Calculated properties

vacuum-separated HfO2 (111) slab containing 6 cation layers and constructed from the monoclinic structure (space group P21/c), yttrium doping in the innermost layers, 2 Y in place of Hf plus 1 O vacancy per 49 Å², bare surfaces / PBEsol on r2SCAN+rVV10 geometries (remark: not checked against measurements) / E_sol (from bixbyite Y2O3, releasing m-HfO2) 0.700 eV per Y / abs. change in face-to-face E_vac offset (doped vs. undoped) 0.22 eV